DFT results

According to r2SCAN, rhombohedral Cu3KSe2 in R3m has a volume of 20.0 Å³ per atom.
At the r2SCAN-D4 level, Mg(pyz)2(SiF6) under +1.25% strain shows a binding of CO2 of 44.0 kJ/mol and a binding of C2H2 of 48.4 kJ/mol.
At the r2SCAN level, GaSb with 32% AlSb, doped with 10^19.18 cm⁻³ Be, grown at 400 °C with anion share 0.65 (remark: an upper limit) shows a log10 of the compensating charge per cm³ of 12.
According to r2SCAN, the (102) surface of Pt2AuGa in P4/mmm has a work function of 5.20 eV.